With PET-OMAD-S (machine-learned potential), we obtain for the (11-20) surface of CaMgCu₂P₂ (P-3m1, trigonal) (3.9 Å thin film) a surface formation energy of 1.0 J/m².
Calculations on the (11-20) surface of YAgSe2 (P-3m1) (12.1 Å film) with r2SCAN+SOC (remark: doubtful: it includes the strain energy of another functional's geometry) yield a surface formation energy of 0.7 J/m².
With DFT-HSE06, we obtain for the (010) surface of CuGe₂P₃ (Imm2, orthorhombic) (11.3 Å thin film) (remark: doubtful: it includes the strain energy of another functional's geometry) a surface formation energy of 0.9 J/m².
With DFT-r2SCAN, we obtain for the (110) surface of Sr₂OsH₆ (Fm-3m, cubic) (10.7 Å thin film) a surface formation energy of 0.8 J/m².
Calculations on the (110) surface of VIrAl₂ (Fm-3m, cubic) (4.3 Å thin film) with DFT-PBEsol yield a surface formation energy of 2.2 J/m².
With PET-OMat-S (machine-learned potential), we obtain for the (001) surface of FeSeS (P2₁3, cubic) (13.8 Å thin film) a surface formation energy of 0.9 J/m².
Calculations on the (110) surface of full-Heusler Rh₂NiSn (4.3 Å thin film) with HSE12 (remark: doubtful: it includes the strain energy of another functional's geometry) yield a surface formation energy of 1.2 J/m².
Calculations on the (100) surface of LaCu₂GaGe (P4/nmm, tetragonal) (8.4 Å thin film) with r2SCAN+SOC (remark: doubtful: it includes the strain energy of another functional's geometry) yield a surface formation energy of 1.4 J/m².
Calculations on the (010) surface of AlCu (P2₁/m, monoclinic) (11.9 Å thin film) with DFT-r2SCAN yield a surface formation energy of 1.5 J/m².
Calculations on the (100) surface of TaMnPt₂ (I4/mmm, tetragonal) (3.9 Å thin film) with HSE03 (remark: doubtful: it includes the strain energy of another functional's geometry) yield a surface formation energy of 1.9 J/m².
Calculations on the (100) surface of Na₂CdTiO₄ (I-4, tetragonal) (12.7 Å thin film) with DFT-PBEsol yield a surface formation energy of 0.8 J/m².
With DFT-r2SCAN, we obtain for the (010) surface of Mg2ZnO3 (Ama2) (4.0 Å film) a surface formation energy of 1.0 J/m².